Formula, Symmetry, Case, Functional, Remark, Result
rhombohedral B7N4P3, "R3m, rhombohedral", -, DFT-r2SCAN, -, DOS within ~0.4 eV of EF 0.034 states/eV per atom
tetragonal CaRuO3, "I4/mcm, tetragonal", fixed SrRuO3 cell, DFT-r2SCAN, -, DOS within ~0.4 eV of EF 0.353 states/eV per atom; DOS spin polarization near EF -87.17 %; max. atomic spin moment ms 1.452 μ_B
monoclinic AgCuIn, "Cm, monoclinic", +1% equibiaxial strain in (001), PBE+D3, -, DOS within ~0.4 eV of EF 0.232 states/eV per atom
MnFe2Ni9, Cmmm, -1% biaxial strain in the (001) plane, DFT-PBEsol, -, DOS within ~0.4 eV of EF 0.839 states/eV per atom; DOS spin polarization near EF -32.83 %; max. atomic spin moment ms 3.204 μ_B; strain energy Es 1.822 meV atom⁻¹; ⟨σ∥⟩ (tension positive) -2.903 GPa
trigonal W2NbCrN4, "P3m1, trigonal", -, r2SCAN+rVV10, -, DOS within ~0.4 eV of EF 0.461 states/eV per atom
trigonal Ti3Ta3Al2C4, "P-3m1, trigonal", +3% [1-100]/[0001] shear strain, DFT (LDA), -, DOS within ~0.4 eV of EF 0.314 states/eV per atom
Nb3AsP2, Cm, +1.5% biaxial strain in the (001) plane, DFT-PBE, -, DOS within ~0.4 eV of EF 0.288 states/eV per atom
monoclinic GaAlNAs, "Cm, monoclinic", "ordering with Cm symmetry, 50% of pairs unlike", TPSS, -, DOS within ~0.4 eV of EF 0.052 states/eV per atom
orthorhombic RuCo2NiSi8, "Cmmm, orthorhombic", under 10 GPa, DFT-PBE, -, DOS within ~0.4 eV of EF 0.304 states/eV per atom
Ta2Mo2S5Se3, Pm, -0.5% biaxial strain in the (001) plane, PBE+D3(BJ), doubtful, DOS within ~0.4 eV of EF 0.463 states/eV per atom
rhombohedral TaNbCo4, "R-3m, rhombohedral", +1.5% equibiaxial strain in (0001), DFT (LDA), -, DOS within ~0.4 eV of EF 1.501 states/eV per atom; max. atomic spin moment ms 0.000 μ_B
cubic V3Al2N, "P4_132, cubic", +1% equibiaxial strain in (001), revPBE, -, DOS within ~0.4 eV of EF 0.615 states/eV per atom